Calculated properties

thermal ALD of ZrSi2 on Si-terminated ZrSi2(021) (axes c < a < b) from Zr(N(CH3)2)4, then SiH3CH3 (doses: 10 Pa for 2 s then 100 Pa for 10 s, with 5 s purges) was studied in a mean-field microkinetic model on RPBE//rev-vdW-DF2 (worse than guessing on published processes) (remark: this model missed its lab check; growth from the precursor alone may be false; the model has no sink for the precursor's carbon, so any that stays limits growth; saturation is unsure, as dense layers rebuild the surface; no growth of ZrSi2, with solid C favoured; that may be false, as this functional puts deposition too far uphill), where its net Si growth per cycle (400 °C) equals 0.00 atoms/nm² and its net Zr growth per cycle (400 °C) equals 0.00 atoms/nm².